Simulation summary

rhombohedral CsRb2PF6 [R3, rhombohedral] by SevenNet-0 (machine-learned potential) → C44 7.68 GPa, Poisson's ratio (Hill) 0.400, longitudinal wave velocity of the polycrystalline aggregate 2.691 km s⁻¹, transverse elastic wave velocity in the polycrystal 1.097 km s⁻¹, elastic Debye temperature θD 133.1 K
RbMg4P2As [P4/mmm] by PET-OMat-S+D3(BJ) (machine-learned potential) → C44 10.17 GPa, Poisson's ratio (Hill) 0.253
rhombohedral Ba2HgO3 [R-3m, rhombohedral] by PET-OMat-S+D3(BJ) (machine-learned potential) → C44 5.86 GPa, Poisson's ratio (Hill) 0.394, longitudinal wave velocity of the polycrystalline aggregate 3.438 km s⁻¹, transverse elastic wave velocity in the polycrystal 1.437 km s⁻¹, elastic Debye temperature θD 169.8 K
ZnCN2 [R-3m] by PET-MAD-S 1.6 (machine-learned potential) → C44 15.20 GPa, Poisson's ratio (Hill) 0.367